First-principles data

Within PET-OMAD-S (machine-learned potential), a (11-20)-oriented surface of MgAl intermetallic (R-3m) (9.1-Å-thick slab) is found to have a surface energy of 0.79 J/m2.
As at the P position (AsP) in barium aluminum phosphide (BaAl₂P₂) (P6₃/mmc) (1-in-12 replacement) was studied in DFT-PBE, where its density of states within about 0.4 eV of the Fermi level equals 0.099 states/eV per atom.